Simulation summary

crystal, system, functional, remark, result
cubic scandia, "rhenium dopant on a scandium site, 8a site, CN = 6 (O), d_avg = 2.12 Å", r2SCAN with HSE06 band edges, "spin-orbit coupling matters here, and is left out; less sure for a partly filled d or f shell; a charge may not be stable; the host's gap may be too narrow", charge-state transition level (-/0) referenced to the VBM 5.02 eV; charge-state transition level (-/0) under the CBM 0.67 eV; charge-state transition level (2-/-) referenced to the VBM 5.13 eV; charge-state transition level (2-/-) under the CBM 0.56 eV
the aqueous cleavage of the Ge-Si bond of GeH(SiH3)(OH)-SiH3 (a cluster model of SiGe) by OH⁻ with N(CH3)4⁺, "3 further explicit waters, etchant at 1 mol/L, its parts already together, direct path with no adduct", ωB97M-V/SMD//B3LYP-D4, this method missed its lab check; ωB97M-V's barriers for Ge and SiGe are far above those from measured etch rates, ΔG‡ component at 25 °C from the electronic energy in vacuum -26.4 kJ mol⁻¹; continuum solvation contribution to the Gibbs energy of activation at 25 °C 56.8 kJ mol⁻¹; zero-point energy contribution to the Gibbs free energy of activation at 25 °C -4.0 kJ mol⁻¹; thermal enthalpy component of the free energy barrier at 25 °C 0.8 kJ mol⁻¹; −TΔS‡ at 25 °C 53.4 kJ mol⁻¹
alpha-cristobalite SiO2 (101) surface carrying 4.9 × 10¹⁴ single silanols/cm², "band of the O-H stretch of hydrogen-bonded OH bonded to Si (the higher in wavenumber of 2 such; one mode per cell) at the reacting site after the step O-SiMe3* + SiH(NMe2)3 → O-SiH(NMe2)2* + SiMe3(NMe2) (earlier: SiMe3(NMe2) binds at O-H and loses NMe2 as HNMe2), cell covering 1.6 square nanometres", r2SCAN+rVV10, the product may have lower forms, avg. bond length (stretching bonds) 0.976 Å; Cartesian spring constant between the bonded atoms along the internuclear axis 43.8 eV/Å²; hydrogen-to-oxygen distance in the hydrogen bond 2.05 Å
Co(CH2CCH2)(CO)* → Co(CO)* + CH2CCH2* on Co(0001), -, harmonic transition-state theory on rev-vdW-DF2, this method missed its lab check on barriers; a ligand is bound by another atom than usual; the program warned about an electronic state; the saddle has no imaginary mode on a rigid slab, log10 of the backward rate constant in site⁻¹ s⁻¹ at 300 °C and unit coverages 11.9